Calculated properties

We ran HSE06 on Ca2RuH6 [Fm-3m] and found that its calculated energy gap is 3.93 eV.

When the (110) surface of Ti3MoCu2 [P4/mmm] (8.9 Å film) is calculated with PBEsol, the calculated energy gap is 0.00 eV.

We ran HSE06 on the (0 0 1) facet of VPt5Ni6 [Immm] (slab thickness = 11.3 Å) and found that its calculated energy gap is 0.00 eV.

We ran HSE06 on the (1 0 0) facet of Nb8Ni [I4/mmm] (slab thickness = 4.8 Å) and found that its calculated energy gap is 0.00 eV.

We ran HSE06 on the (1 0 0) facet of SrLaNiO4 [I4mm] (slab thickness = 3.8 Å) and found that its calculated energy gap is 1.25 eV.

When the (001) surface of Pt8PdCu2 [C2/m] (11.8 Å film) is calculated with HISS, the calculated energy gap is 0.00 eV.

We ran PBEsol on CuAl3 [R-3m] and found that its calculated energy gap is 0.00 eV.

When the (1 0 1) facet of MoCo8 [I4/mmm] (slab thickness = 12.7 Å) is calculated with BEEF-vdW (remark: doubtful), the calculated energy gap is 0.00 eV.

When the (1 1 0) facet of MgHfPt2Sb2 [I-42d] (slab thickness = 4.5 Å) is calculated with HISS, the calculated energy gap is 0.57 eV.

Experiment gives bulk Pd2Si (P-62m) a band gap of 0 eV (a metal, no gap). When the (111) surface of Pd2Si [Fm-3m] (13.1 Å film) is calculated with HISS, the calculated energy gap is 0.00 eV.

Experimentally, bulk MnO2 (α, I4/m) has a band gap of 1.3 eV. We ran HISS on the (110) surface of MnO2 [I4/m] (6.9 Å film) (remark: not the ground state) and found that its calculated energy gap is 2.29 eV.

We ran r2SCAN on the (1 1 0) facet of TaRu5Si4 [P4/mmm] (slab thickness = 4.1 Å) and found that its calculated energy gap is 0.00 eV.

When the (11-20) facet of Y2CuAs2 [P63/mmc] (slab thickness = 8.1 Å) is calculated with SOGGA, the calculated energy gap is 0.00 eV.

We ran HSE06 on the (0 1 0) facet of LiLa2O3H [Immm] (slab thickness = 3.7 Å) and found that its calculated energy gap is 4.37 eV.

We ran GW (G0W0 from PBEsol) on RbNaPb2As2 [P3m1] and found that its calculated energy gap is 0.52 eV.

We ran PBEsol+D3 on Sb2SSeTe [C2/m] and found that its calculated energy gap is 0.00 eV.

We ran r2SCAN on the (1 0 1) facet of ScNi2Cu4 [I4/mmm] (slab thickness = 11.2 Å) and found that its calculated energy gap is 0.00 eV.

We ran PBEsol on Ta2NbC3 [P-3m1] and found that its calculated energy gap is 0.00 eV.

We ran LDA on Sr2LaTaO6 [C2/m] and found that its calculated energy gap is 3.54 eV.

When the (100) surface of Ba2MgB2S6 [C2/m] (5.0 Å film) is calculated with HSE06, the calculated energy gap is 3.14 eV.

We ran HSE06 on the (10-10) facet of Fe2Co2PtNi [P-3m1] (slab thickness = 7.0 Å) and found that its calculated energy gap is 0.00 eV.

When Re3PtFe4 [Fmm2] is calculated with HSE06, the calculated energy gap is 0.00 eV.

When the (1 1 0) facet of MgCu5 [C2/m] (slab thickness = 10.0 Å) is calculated with r²SCAN+rVV10, the calculated energy gap is 0.00 eV.

When the (100) surface of Pb3SeTe2 [Pmmn] (6.7 Å film) is calculated with r2SCAN (remark: doubtful: the gap is so narrow that the bands may be crossed or inverted), the calculated energy gap is 0.06 eV.